Within PBEsol + Landauer transport, the fcc Ir(111) / Ir2Si-terminated MnP-type IrSi(101) junction (ordered bottom → top, 12:3 lateral supercell, strained ≤1.8%, close-packed directions in parallel) (remark: the same calculation in r2SCAN missed its lab check on sharp joins of pure metals; an idealized interface; may not be converged) is found to have a specific resistance of 5.86 fΩ m², a mean electron reflection probability (incident from the lower Ir) of 93.6 %, a mean electron reflection probability (incident from the upper IrSi) of 47.0 % and a Landauer conductance per area of 0.1200 ×10¹⁵ S/m².
Within HSE, an Al dangling bond (backed by three N) with Si in place of the Al near the interface of Si3N4 on the polar faces of Al0.25Ga0.75N (0.7 Å into the Al0.25Ga0.75N from interface 1, the metal face, (0001), of Al0.25Ga0.75N against Si3N4) (remark: one site in one model; this method missed its lab check) is found to have an isotropic Ga-69 hyperfine coupling of the atom with the most spin (charge state -1) of 3656.1 MHz.
the surface step SiH₃Cl* → SiH₃* + Cl* on the Ni termination of δ-Ni₂Si(100) (cell axes b < a < c) covered beforehand with 2.9 CH₂CHCH₂ per nm² (A = 1.05 nm²) was studied in harmonic transition-state theory on RPBE//rev-vdW-DF2 (remark: the barrier may be too high, as the path starts above the reactants' lowest state; the layer rearranges into a higher form than its reference, and a lower one may exist; the barrier may be too low, as DFT didn't follow the whole path), where its log10 of the reaction probability per collision from the gas (300 °C, if the layer doesn't block it) equals -13.9.
Within GGA-PBEsol, the band of the Si-O stretch of O bonded to Hf and Si (mixed with the Hf-O stretch of O bonded to Hf and Si; one mode per cell) at the reacting site after the step O-HfCl(OH)2* + H2O → O-Hf(OH)3* + HCl (earlier: HfCl4 binds at O-H and loses Cl as HCl, then H2O replaces the grafted group's Cl with OH, releasing HCl (twice)) on α-cristobalite SiO2(101) with 4.9 single silanols per nm² (1.6 nm² cell) (remark: not checked against measurements; the product may have lower forms; rough, from few k-points) is found to have an infrared intensity (per cell, summed over both in-plane directions) of 100 km/mol.
Within r²SCAN, the V_O–Al_La complex in hexagonal La₂O₃ (defect charge 0, O site with CN = 4, host d(O–La) = 2.37–2.45 Å) is found to have a Bader charge of O (one atom 2.2 Å from the defect's centre) of -1.51 e, a Bader charge of O (mean over 2 atoms 2.6 Å from the defect's centre) of -1.53 e, a Bader charge of La (one atom 2.8 Å from the defect's centre) of 2.00 e, a Bader charge of La (mean over 2 atoms 3.1 Å from the defect's centre) of 2.02 e, a Bader charge of O (mean over 4 atoms 3.3 Å from the defect's centre) of -1.40 e and a Bader charge of O (one atom 3.8 Å from the defect's centre) of -1.44 e.
Within HISS, oxygen-vacancy–sulfur complex near the interface of an amorphous HfO₂ film on amorphous InGaZnO₄ (in the amorphous HfO₂, 5.7 Å away from interface 1) (remark: one site in one model; a lower structure may be missing; the passivant doesn't stay bonded at the defect; includes a wider rearrangement of the stack; an unsure charge correction; not checked against measurements) is found to have a binding energy (positive if bound) relative to a free S atom (Fermi level at the VBM of amorphous InGaZnO4) of 17.00 eV, a binding energy (positive if bound) relative to a free S atom (Fermi level at mid-gap of amorphous InGaZnO4) of 9.90 eV and a binding energy (positive if bound) relative to a free S atom (Fermi level at the CBM of amorphous InGaZnO4) of 2.79 eV.
Within PBEsol on r2SCAN geometries, the recoil ejection of HfF4 from the surface of initially bare monoclinic HfO2(-111), then modified (O replaced by 2 F: 5.3 per nm²) (kick along the outward normal to the group HfF4 as a whole with ligands that it shared with its neighbours, which has 3 Hf-O, 1 Hf-F and 4 F-Hf bonds to the surface and whose Hf lies 1.86 Å below the highest atom, 1.31 nm² cell at 0 K) (remark: not checked against measurements) is found to have a frozen-atom removal energy (to take neutral HfF4 far away with every atom frozen) of 14.94 eV.
Within TASK, the Ti-for-Si substitution in the near-interface region of SiO₂ on polar-oriented 4H-SiC (in 4H-SiC at a depth of 1.3 Å from its C-face (0001̄) interface with SiO₂ (no. 2), 4 C in the site's first shell) (remark: one site in one model; one charge is only metastable) is found to have a transition level above valence band of 4H-SiC (+1/0) of -0.09 eV and a transition level above valence band of 4H-SiC (0/-1) of 3.02 eV.
Within r2SCAN with semicore states, a Zn atom (bonded to 4 O at 1.87 to 2.09 Å) in amorphous In-Ga-Zn-O (In:Ga:Zn = 1:1:2) (pristine structure from quench run 7) (remark: such values missed their lab check; a learned potential made the glass) is found to have a quadrupole coupling C_Q of ⁶⁷Zn of -23.0 MHz.
Within transition-state theory on r2SCAN+rVV10 with PBEsol's prefactor, a single Pt adatom at an A step (with a square microfacet) of Ru(0001) (remark: this method missed its lab check on barriers; the slab's magnetism may be an artefact) is found to have a rate per path of descending the step by a hop (25 °C) of 7.8 s⁻¹, a rate per path of descending the step by a hop (100 °C) of 1500 s⁻¹, a rate per path of descending the step by a hop (250 °C) of 600000 s⁻¹ and a rate per path of descending the step by a hop (400 °C) of 1.7e+07 s⁻¹.
Within LAK on r2SCAN geometries, a Zn atom (bonded to 5 O at 2.03 to 2.14 Å) in amorphous In-Ga-Zn oxide (In:Ga:Zn = 2:3:1) (defect-free, quenched sample 7) (remark: such values missed their lab check; a learned potential made the glass) is found to have a quadrupole coupling C_Q of ⁶⁷Zn of 9.7 MHz.
Within r2SCAN + T-matrix and Boltzmann transport, interstitial B in diamond-cubic Ge (Fd-3m) (charge -1, no free-carrier scattering, 1e20 defects/cm³) (remark: this method missed its lab check on dopants that give free carriers; rough, as its electronic state depends on the k-points) is found to have a lattice thermal conductivity at 300 K (free paths limited by boundaries to 20 nm) of 5.96 W/(m K), a lattice thermal conductivity at 300 K (free paths limited by boundaries to 100 nm) of 10.3 W/(m K) and a lattice thermal conductivity at 300 K (free paths limited by boundaries to 1000 nm) of 15.7 W/(m K).
Within HSE06 on r2SCAN geometries, N interstitial at the 90° Shockley partial dislocation in C (Fd3̄m) (Burgers vector 1/6⟨112⟩, line along ⟨110⟩, glide plane (111), core structure: glide set, with the double-period reconstruction, one defect per 10.1 Å of line) (remark: not checked against measurements) is found to have a most stable charge state (at the core, Fermi level at mid-gap) of 1 e, a most stable charge state (in the bulk, Fermi level at mid-gap) of 0.00 e, a transition level above the bulk valence band (+1/0, at the core) of 2.82 eV, a transition level above the bulk valence band (0/-1, at the core) of 3.17 eV, a transition level above the bulk valence band (+1/0, in the bulk) of 0.69 eV and a transition level above the bulk valence band (0/-1, in the bulk) of 4.01 eV.
Within LDA on r2SCAN+rVV10 geometries, a free-standing ZnO (100) thin film of 6 cation layers (body-centred tetragonal, P42/mnm) (2 HF adsorbed per side per 36 Å², (2×1) surface unit cell, indices of the 5.5 × 5.5 × 3.3 Å bulk cell) (remark: not checked against measurements; sensitive to the arrangement of H) is found to have a magnitude of the difference between its faces' vacuum levels of 0.00 eV.
The band of the bend of CH bonded to two C and Ru (mixed with the bend of OH bonded to two Ir; the 7th highest in wavenumber of 7 such; one mode per cell) at the reacting site after the step RuCp2 → C10H9Ru* + H* (RuCp2 dissociates at a C-H bond of a ring) on p(2×2)-O on Ir(111) at a quarter monolayer in fcc hollows (simulation cell of 1.0 nm²) was studied in GGA-PBEsol (remark: not checked against measurements; the product may have lower forms), where its infrared intensity (per cell, field normal to the surface) equals 1.9 km/mol.
Within harmonic transition-state theory on r2SCAN+rVV10//rev-vdW-DF2, the reaction Mo(PF3)2* → Mo(PF3)* + PF3* on Si-terminated Mo5Si3(110) (remark: the same calculation in rev-vdW-DF2 missed its lab check on barriers; a ligand is bound by another atom than usual; an earlier saddle may be higher) is found to have a log10 of the backward rate constant in s⁻¹ (300 °C, per site at unit coverages) of -1.3.
an N vacancy near the interface of a Si₃N₄ layer on the polar faces of GaN (1.4 Å inside GaN from interface 1, Si₃N₄/GaN on the (0001) Ga face) was studied in TASK (remark: one site in one model; one charge is only metastable; the same calculation in HSE06 missed its lab check), where its transition level above valence band of GaN (+3/+1) equals -0.08 eV and its transition level above valence band of GaN (+2/+1) equals -0.20 eV.
Within transition-state theory on ωB97M-V//r2SCAN+rVV10, the ligand transfer F* + Sn(CH3)4 → CH3* + SnF(CH3)3, which hands CH3 to a top Li atom (originally bonded to 5 F) on (100) facet of LiF (cell area 1.18 nm²) (remark: r2SCAN+rVV10 missed its lab check on barriers; a lower path may exist; the products lie above the transition state) is found to have a log10 of the rate constant of crossing the barrier in s⁻¹ (from the adsorbed state, 150 °C) of -21.3, a log10 of the rate constant of crossing the barrier in s⁻¹ (from the adsorbed state, 250 °C) of -14.8 and a log10 of the rate constant of crossing the barrier in s⁻¹ (from the adsorbed state, 350 °C) of -10.5.
An O atom (neighbours Ga at 1.87 Å (which has 4 O), Ga at 1.91 Å (3 O), Ga at 1.95 Å (5 O); 3.55 Å from the defect) at an O vacancy (charge 0; the missing O was bonded to 4 Ga; nearest metals Ga at 2.0 Å, Ga at 2.1 Å, Ga at 2.3 Å, Ga at 2.3 Å and Ga at 3.1 Å) in Ga₂O₃ in the amorphous phase was studied in HSE06 on r2SCAN geometries (remark: such values missed their lab check; a learned potential made the glass), where its quadrupole coupling C_Q of ¹⁷O equals 5.67 MHz and its field-gradient asymmetry η equals 0.53.
Within r2SCAN+rVV10, a single zinc adatom on a bare TiC(100) surface (remark: this method missed its lab check on barriers) is found to have a hopping diffusion barrier in the easiest direction of 0.064 eV.
The reaction Al(CH3)2* → AlCH3* + CH3* (decomposition of an adsorbed fragment; the group's CH3 moves to a surface Si atom that is three or more bonds from its site, and its Al atom bonds to a surface Si atom that is two bonds from its site) at the two atoms of one dimer (Si-Al(CH3)2 and Si-CH3) on Si₀.₅Ge₀.₅(001)-(2×1) at the Si in-plane lattice parameter (ε = −2.0%), otherwise clean (surface supercell of 2.36 nm²) was studied in transition-state theory on RPBE//r2SCAN+rVV10 (remark: r2SCAN+rVV10 missed its lab check on barriers; a state with two lone dangling bonds may have a lower, spin-polarized form; one random arrangement of the alloy; the surface rearranged as it relaxed), where its log10 of the rate constant of crossing the barrier in s⁻¹ (from the start of the path, 400 °C) equals 7.9, its log10 of the rate constant of crossing the barrier in s⁻¹ (from the start of the path, 600 °C) equals 8.9, its log10 of the rate constant of crossing the barrier in s⁻¹ (from the start of the path, 800 °C) equals 9.6 and its log10 of the rate constant of crossing the barrier in s⁻¹ (from the start of the path, 1000 °C) equals 10.0.
Within RPBE, Si on the Mo site at the tetragonal MoSi₂(110)/TiN(001) coincidence interface (one antisite atom per 1.06 nm², 6:12 coincidence of surface cells, 1.7° rotation, TiN strained by 2.7% and -3.8%) (remark: not checked against measurements; an idealized interface, with no sites tried inside the TiN) is found to have a segregation energy from a substitutional site in bulk MoSi2 (negative if bound) (most stable site) of -3.08 eV.
Within LAK with a full core hole on r2SCAN geometries, an O atom (neighbours Zn at 1.97 Å (which has 4 O), In at 2.05 Å (4 O), In at 2.17 Å (6 O), Zn at 2.44 Å (5 O); 2.22 Å from the defect) at an O vacancy (charge +2; the missing O was bonded to 2 In, 1 Ga and 1 Zn; nearest metals Zn at 2.0 Å, Ga at 2.5 Å, In at 2.6 Å, In at 2.7 Å and Ga at 2.8 Å) in amorphous In-Ga-Zn-O (In:Ga:Zn = 2:1:2) (spectral broadening 1 eV, measured ZnO peak used as the energy calibration standard) (remark: not checked against measurements; a learned potential made the glass) is found to have a peak cross-section of the O K-edge absorption (1st of 3 peaks) of 0.78 Mb, a peak cross-section of the O K-edge absorption (2nd of 3 peaks) of 1.00 Mb and a peak cross-section of the O K-edge absorption (3rd of 3 peaks) of 0.43 Mb.
Within r2SCAN+rVV10, the etch step (*Ge)2(*SiF)SiF + F(g) → (*Ge)(*SiF)SiF2 + *Ge• (F• breaking the Si-Ge back bond, from the Si side; Ge in place of two of the site's Si neighbours) on Si(100)(2×1)-F, one F atop each dimer atom (cell area 1.18 nm²) (remark: its electronic state is in doubt) is found to have a length of the new Si-F bond in the product of 1.59 Å.